DFT results

r²SCAN predicts that scheelite-type samarium arsenate has an incompressibility of 155 GPa.
r2SCAN+U predicts that AgO6V2 in P-1 has an incompressibility of 100 GPa.
r²SCAN predicts that La2O5Sn in P2_1/c has an incompressibility of 117 GPa.
r²SCAN gives BGe3Ta5 in P6_3/mcm an incompressibility of 218 GPa.
r²SCAN gives B4CrY in Pbam an incompressibility of 203 GPa.
r2SCAN+U predicts that BaFe4Mn2O11 in P6_3/mmc has an incompressibility of 194 GPa.
r²SCAN gives Ni7Pt in Fm-3m an incompressibility of 206 GPa.
r2SCAN+rVV10 gives Bi3Sc4Te in Cmmm an incompressibility of 67 GPa.
PBEsol predicts that Ga5Ni2Y in Immm has an incompressibility of 109 GPa.
r²SCAN gives Hf2OZr in Cc an incompressibility of 152 GPa.
r²SCAN gives ThMn4Al8 in I4/mmm an incompressibility of 95 GPa.
r2SCAN+D4 predicts that TiTe3 in P21/m has an incompressibility of 32 GPa.